Calculated properties

compound, symmetry, case, method, result
rhombohedral Hf2Zr2C3N, R3m, -, LAK, DOS within ~0.4 eV of E_F 0.135 states/eV per atom
orthorhombic YScInN3 (yttrium scandium indium nitride), Imm2, "Sn incorporated on the In sublattice, site fraction 1/5", PET-OMat-S (machine-learned potential), substitution energy E_sub 0.5 eV
α-LiAlO2, R-3m, "neutral interstitial H, cell size N_atoms = 28", SCAN, total spin moment m_s of the cell 1 μB; highest spin magnetic moment among all atomic sites 0.341 μB
tetragonal Si2GeSn, P-4m2, "Bi incorporated on the Ge sublattice, site fraction 1/8", GGA-PBEsol, lattice constant a 4.123 Å; c-axis length 5.818 Å; mean dopant–neighbour distance over the 4 closest atoms 2.710 Å; volume change per atom 2.640 %
rhombohedral MgCdIn3AlO8, R3m, -, MACE-MPA-0 (machine-learned potential), volume per atom 13 Å³/atom
rhombohedral Al2PAs, R3m, "(11-20)-oriented surface, slab thickness = 7.9 Å", GGA-PBE, E_vac − E_VBM 5.5 eV
ScIn2N3, Cc, -, vdW-DF-cx, calculated band-gap energy 1.3 eV
Pb, -, "(0001) slab, about 15 Å thick, with cadmium in place of the outermost lead", PW91, electron work function 4.1 eV